Computed values

| formula | symmetry | case | functional | remark | mean electron effective mass [electron masses] |
|---|---|---|---|---|---|
| Y2ScAlO6 | P2_1/c, No. 14 | - | DFT (r2SCAN) | - | 1.32 |
| Sr2Te3Se3 | Cm, No. 8 | - | r2SCAN+rVV10 | - | 0.55 |
| Cd4ZnSe2S3 | P1 | - | DFT-PBEsol | - | 0.09 |
| Y4Cu4O4Se3S | I4mm | - | hybrid DFT (HSE06) | - | 0.28 |
| Li2TeF6 | P-31m, No. 162 | - | hybrid DFT (HSE06) | doubtful | 1.30 |
| Cd2Zn2Hg2S5Te | P1, No. 1 | - | DFT (LDA) | - | 0.08 |
| K4Pd2TeSe3 | Cm | - | DFT (r2SCAN) | - | 0.63 |
| Pb2CdSTe2 | P-3m1, No. 164 | - | DFT (r2SCAN) | - | 0.20 |
| SrAgO2 | C2/m, No. 12 | - | DFT (r2SCAN) | - | 0.47 |
| SbSe2 | C2/m | sheet, 2 layers | r2SCAN+D3(BJ) | - | 0.38 |
| Pb3Sn2S3Se2 | I4mm, No. 107 | - | r2SCAN+rVV10 | doubtful: the gap is so narrow that the bands may be inverted | 0.29 |
| TeSe2 | C2 | sheet, 2 layers | SCAN+rVV10 | - | 0.33 |
| Ca6SO2Cl6 | P-31m | - | rVV10 | - | 0.83 |
| ZnHg2S3 | P1 | - | DFT (LDA) | - | 0.31 |
| Y4SeS7 | P1, No. 1 | - | DFT-PBEsol | - | 0.39 |
| tin disulfide | R-3m, No. 166 | freestanding sheet, 3L | HSE06+D3 | - | 0.37 |
| Te2Se | R3m, No. 160 | - | r2SCAN+D3(BJ) | doubtful | 0.15 |
| CsK2HSe2O8 | Cm, No. 8 | - | DFT-PBEsol | - | 0.60 |
| Ta2Te8ICl | P1, No. 1 | - | rMGGAC | doubtful | 0.55 |
| Al2SnI2Br4 | P1, No. 1 | - | SOGGA11 | - | 1.76 |
| Mn2ZrWO8 | Cmmm, No. 65 | - | r2SCAN+rVV10 | not the ground state; doubtful | 1.52 |
| lutetium oxyselenide | P6_3/mmc, No. 194 | - | DFT (r2SCAN) | - | 0.42 |
| W4SnS10 | Cm, No. 8 | - | HSE06+D3(BJ) | doubtful: the gap is so narrow that the bands may be inverted | 0.30 |
| Ga3AlAs4 | Fmm2 | - | r2SCAN+rVV10 | doubtful: the result may have an error that comes from the set-up or the analysis | 0.11 |